## bare Mo(110), reaction C3H9Si* → CH3* + C2H6Si* at a full inhibitor layer of (diethylamino)trimethylsilane (bound by SiMe3(NEt2) → C4H10N* + SiC3H9*; 1.3 per nm²), 1.54 nm² cell
r2SCAN+rVV10 results
remark: this method missed its lab check on layers' densities and losses; the products may lie far above their lowest places
energy change of reaction, with the products still adsorbed: 0.04 eV

## bare Cu(111) surface, reaction Ru(tmm)(CO)3 → Ru(tmm)(CO)2* + CO* (Ru(tmm)(CO)3 = tricarbonyl(trimethylenemethane)ruthenium) at a full inhibitor layer of butyltrihydroxysilane (bound by Si(nBu)(OH)3 → SiC4H11O3* + ½ H2; 5.4 per nm²), surface cell area 1.48 nm²
r2SCAN+rVV10 results
remark: not checked against measurements; a surface atom is drawn up, over an unknown barrier; from a constrained structure, not a true saddle; its electronic state is in doubt; the reference layer relaxed to a lower form
transition-state energy referenced to the reactants at infinite separation: 3.43 eV
E_a from the adsorbed state: 3.80 eV
inhibitor-induced shift in transition-state energy (inhibited minus uninhibited surface, each at its best site): 4.06 eV

## clean TiN(100) surface, reaction [C4H9S]* + GaMe3 → Me* + [C4H9S]GaMe2 (GaMe3 = trimethylgallium) at a full inhibitor layer of butanethiol (bound by BuSH → C4H9S* + ½ H2; 5.6 per nm²), less one molecule per cell,, 1.78 nm² periodic slab, gas held at 10 Pa
transition-state theory on optB88-vdW//r2SCAN+rVV10 results
remark: not checked against measurements; from a constrained structure, not a true saddle; the products lie above the transition state; the reference layer relaxed to a lower form; the top may be a constrained point on the way into the layer; with estimated vibrations
Arrhenius activation energy of the reaction from the adsorbed state at 250 °C: 1.10 eV
log10 of the first-order rate constant for reaction of the adsorbed species, in s⁻¹, at 250 °C: 1.5
log10 of the fraction of impinging molecules that react at 250 °C: -15.2

## amorphous HfO2 surface with an OH density of 6.7 nm⁻², reaction CHO2* + H2O → HCOOH + OH* at a full inhibitor layer of HCOOH (bound by HCOOH + OH* → CHO2* + H2O; 6.7 per nm²), 1.19 nm² periodic slab, gas held at 10 Pa
transition-state theory on r2SCAN+rVV10 results
remark: this method missed its lab check on layers' densities and losses; a higher saddle may lie on the way; an unconfirmed saddle; one patch of a glass that a learned potential made; the loss may only thin the layer; with estimated vibrations
log10(r_net / s⁻¹) per site at 150 °C, competing reactions neglected: -3.1
log10(r_net / s⁻¹) per site at 250 °C, competing reactions neglected: -1.9
log10(r_net / s⁻¹) per site at 350 °C, competing reactions neglected: -1.1
log10(r_net / s⁻¹) per site at 450 °C, competing reactions neglected: -0.4

## NH2- and H-passivated Si(100)-(2×1) with one of each on every dimer and the NH2 groups lined up on a single side of the row, reaction N-H* + MoCl5 → N-MoCl4* + HCl, 1.18 nm² periodic slab, gas held at 10 Pa
transition-state theory on rev-vdW-DF2//r2SCAN+rVV10 results
remark: not checked against measurements; other bonds change too; the adsorbed by-product has given its proton to another atom
E_a for desorption of the gaseous product (Arrhenius, 250 °C): 0.51 eV
log10 k in s⁻¹ for the product desorption step at 250 °C: 11.5

## bare Ru(10-10) surface, reaction MoCl5 → MoCl4* + Cl* at a full inhibitor layer of (dimethylamino)trimethylsilane (bound by SiMe3(NMe2) → SiC5H14N* + ½ H2; 2.2 per nm²), less one molecule per cell,, surface cell area 0.92 nm²
optB88-vdW//r2SCAN+rVV10 results
remark: not checked against measurements; its electronic state is in doubt; r2SCAN+rVV10's magnetism here may be an artefact
transition-state energy referenced to the reactants at infinite separation: -5.36 eV
E_a from the adsorbed state: 0.46 eV
inhibitor-induced shift in transition-state energy (inhibited minus uninhibited surface, each at its best site): 1.22 eV
adsorbed-product state energy with respect to the isolated reactants: -5.96 eV

## (0001) facet of wurtzite-type ZnO bearing 5.6 bridging hydroxyl (OH) groups per square nanometer, reaction [C6H6N]* + Hf(NMe2)4 → NMe2* + [C6H6N]Hf(NMe2)3 (Hf(NMe2)4 = tetrakis(dimethylamido)hafnium) at a full inhibitor layer of aniline (bound by aniline + OH* → C6H6N* + H2O; 4.9 per nm²), less one molecule per cell,, surface cell area 1.44 nm²
rev-vdW-DF2//r2SCAN+rVV10 results
remark: not checked against measurements; a surface atom is drawn up, over an unknown barrier; in the adsorbed product the ligand only bridges to the surface; other bonds change too; the polar slab has an unscreened field
adsorbed-product state energy with respect to the isolated reactants: 1.49 eV

## amorphous SiO2 surface with an OH density of 4.1 nm⁻², reaction Ru(tmm)(CO)3 → Ru(tmm)(CO)2* + CO (Ru(tmm)(CO)3 = tricarbonyl(trimethylenemethane)ruthenium) at a full inhibitor layer of 1,3-diisopropylimidazol-2-ylidene (bound by IiPr + H* → C9H17N2*; 0.7 per nm²), surface cell area 1.45 nm²
r2SCAN+rVV10 results
remark: an unconfirmed saddle; one patch of a glass that a learned potential made; the slab has a lower form
reacting Ru-O distance at the transition state: 2.61 Å
reacting Ru-C distance at the transition state: 2.62 Å

## product state of O-H* + MoO2Br2 → O-MoO2Br* + HBr on hydroxylated monoclinic ZrO2(-111) (4.5 bridging OH nm⁻²), H2 adsorbed, 1.33 nm² periodic slab, gas held at 10 Pa
transition-state theory on ωB97M-V//r2SCAN+rVV10 results
remark: not checked against measurements
log10 of the equilibrium site occupancy (fraction of sites) by the intact molecule at 250 °C, neglecting reactions: -7.7

## bare cubic TaN(100), distorted versus amorphous SiO2 with 4.1 OH per nm², initial uptake of Mo(C6H6)2 with no inhibitor, p_precursor = 10 Pa
transition-state theory on rev-vdW-DF2//r2SCAN+rVV10 (no better than guessing on published processes) results
remark: this method missed its lab check on sticking probabilities; first steps on ideal surfaces, not a film's selectivity; one patch of a glass that a learned potential made; the limits are for a further step that takes 1 s or no time; the slab has a lower form; this approach missed its lab check on selectivity; uptake on SiO2 may be too low; uptake on TaN(100) is rough
lower bound on log10 of the TaN(100):SiO2 uptake-rate ratio at 150 °C: 4.5
lower bound on log10 of the TaN(100):SiO2 uptake-rate ratio at 250 °C: 4.5
lower bound on log10 of the TaN(100):SiO2 uptake-rate ratio at 350 °C: 4.4
upper bound of the log10 uptake-rate ratio of TaN(100) to SiO2 at 150 °C: 7.9
upper bound of the log10 uptake-rate ratio of TaN(100) to SiO2 at 250 °C: 9.8
upper bound of the log10 uptake-rate ratio of TaN(100) to SiO2 at 350 °C: 11.1

## (2×1)-reconstructed Si0.5Ge0.5(100) with each dimer atom capped by one Cl, reaction Cl* + SiH3Cl → H* + SiH2Cl2, surface cell area 1.22 nm²
r2SCAN+rVV10 results
remark: not checked against measurements; one random arrangement of the alloy
adsorbed-product state energy with respect to the isolated reactants: -0.15 eV
ΔE_r for non-interacting reactants going to non-interacting products: -0.11 eV
E_des of the gaseous product: 0.04 eV

## bare Ir(111) surface, reaction Ru(EtCp)2 → Ru(EtCp)* + EtCp* (Ru(EtCp)2 = bis(ethylcyclopentadienyl)ruthenium), surface cell area 1.02 nm²
r2SCAN+rVV10 results
remark: crowded by its periodic images
smallest of the 5 scissile ruthenium–carbon bond distances at the transition state: 2.30 Å
longest of the 5 scissile Ru–C bond lengths in the TS geometry: 4.63 Å
lower limit of the transition-state imaginary frequency: 190 cm⁻¹